First-principles data

WPt₁₄Pd [P4/mmm, #123], neutral palladium-on-platinum antisite defect (PdPt) (site 3 of 5), 32-atom supercell, referenced to the pure elements
functional: HSE06 hybrid DFT
remark: doubtful: it includes the strain energy of another functional's geometry
formation energy: 0.02 eV

Sr₂MgS₃ [P3̄m1, #164], (101̄0) surface, 10.5 Å thick film
functional: r2SCAN+D3(BJ)
ionization potential: 4.48 eV

Ba₁₀Bi₄O₃ [I4/mmm, #139], indium-for-bismuth substitution (InBi) (9-fold site), on 1 of 8 sublattice sites
functional: r2SCAN+SOC
remark: doubtful: it includes the strain energy of another functional's geometry
substitution energy: 1.38 eV

Pt5GaAs [P4/mmm], neutral H interstitial, 28-atom cell, from the pure elements
functional: HSE06 hybrid DFT
remark: doubtful: it includes the strain energy of another functional's geometry
formation energy: 2.21 eV